Simulation summary

We ran WC on Bi_Te in monoclinic Pb₆S₅Te (space group P2/m) (1-in-4 replacement) (remark: doubtful: it includes the strain energy of another functional's geometry) and found that its substitutional energy is 1.5 eV. When a (100)-oriented tetragonal Cu₂InFeSe₄ surface (space group I-42m) (14.1 Å thick film) is calculated with PBEsol, the E_surf is 0.6 J/m^2. When a (311)-oriented alpha-chromium surface (5.5 Å thick film) is calculated with HSE12s, the vacuum work function is 4.1 eV. In the lab, Cr (α, bcc, Im-3m) shows a work function of 4.5 eV. When rhombohedral SiGeSb₂Se₆ (space group R3) is calculated with HSE06+D3(BJ), the computed band gap Eg is 0.6 eV. We ran PBEsol+U on Ga_Zn (4-fold site) in orthorhombic Zn₂TiO₄ (zinc orthotitanate) (space group Imma) (1-in-8 replacement) (remark: doubtful) and found that its net μ_spin per cell is 0.496 Bohr magnetons and its maximum atom-resolved spin moment is 0.336 Bohr magnetons. We ran SOGGA11 on Pb substituting for In in HfPd2In (space group P4/mmm) (under +1.6% of biaxial strain in the (001) plane (on the ordered crystal's own axes), 1 in 8) and found that its N(E) within ~0.4 eV of EF is 0.481 states/eV per atom. We ran r²SCAN+rVV10 on Co_Nb in triclinic Nb₂O₅ (niobium pentoxide) (space group P-1) (1-in-8 replacement) and found that its net μ_spin per cell is 4 Bohr magnetons and its maximum atom-resolved spin moment is 2.232 Bohr magnetons. When a neutral Zr interstitial in ScHfZr6 (space group P-6m2) (24-atom cell) is calculated with OFR2, the N(E) within ~0.4 eV of EF is 1.070 states/eV per atom. We ran PET-OMat-S (machine-learned potential) on As_Te (site 2 of 3) in 1T'-tantalum ditelluride (1-in-18 replacement) (remark: doubtful: it includes the strain energy of another functional's geometry) and found that its substitutional energy is 0.6 eV. We ran r2SCAN on a (11-20)-oriented rhombohedral InAl₂BAs₄ surface (space group R3m) (3.9 Å thick film) and found that its nearest-neighbor distance averaged over all atoms is 2.264 Å, its slab thickness between the outermost nuclei is 2.766 Å and its min. internuclear distance is 1.984 Å. We ran PBEsol on the (010) surface of MnCo2 (space group Cmcm) (19.0 Å film) and found that its nearest-neighbor distance averaged over all atoms is 2.387 Å, its slab thickness between the outermost nuclei is 17.60 Å and its min. internuclear distance is 2.377 Å. We ran r2SCAN on Y4BiTe3 (space group I4/mmm) and found that its a-axis length is 6.202 Å and its cell parameter along the c axis is 12.42 Å.